First-principles data

Ga$_7$As$_3$Sb$_4$ (P1), neutral interstitial fluorine atom (F$_{\mathrm{i}}$), relative to the pure elements, supercell of 28 atoms
functional: PBEsol
energy of formation: -2.16 eV

InAlAsSb (R3m), neutral Sb-on-Al antisite, 28-atom cell, from the pure elements
functional: PET-MAD-S 1.6 (machine-learned potential)
energy of formation: 0.54 eV

TiIrSi$_2$ (Pmc2$_1$), neutral iridium vacancy defect (VIr), relative to the pure elements, supercell of 32 atoms
functional: LDA
remark: doubtful: it includes the strain energy of another functional's geometry
energy of formation: 1.87 eV

Sc$_2$Te$_3$ (R$\bar{3}$m), neutral tellurium vacancy defect (VTe) (3-fold site), 35-atom host supercell, Te-rich regime
functional: PBE+D3(BJ)
energy of formation: 3.10 eV

GeSi$_2$O$_6$ (C2), neutral oxygen vacancy defect (VO) (site 1 of 3), relative to the pure elements, supercell of 36 atoms
functional: PBEsol
energy of formation: 3.99 eV

TlAuP2 (R3m), neutral Au vacancy, 28-atom cell, from the pure elements
functional: PBEsol
energy of formation: -0.80 eV

ordered In$_{0.5}$GaAl$_{0.5}$O$_3$ (R3), neutral indium vacancy defect (VIn), relative to the pure elements, supercell of 40 atoms
functional: r2SCAN
remark: doubtful: it includes the strain energy of another functional's geometry
energy of formation: 8.46 eV

C15 ScAl$_2$ (Fd$\bar{3}$m), neutral aluminum vacancy defect (VAl), 24-atom host supercell, Sc-rich regime
functional: PBEsol
energy of formation: 1.23 eV